First-principles data

According to optB88-vdW, orthorhombic V13Pd3 (Amm2, #38) has a density of states within about 0.4 eV of the Fermi energy of 1.056 states/eV per atom.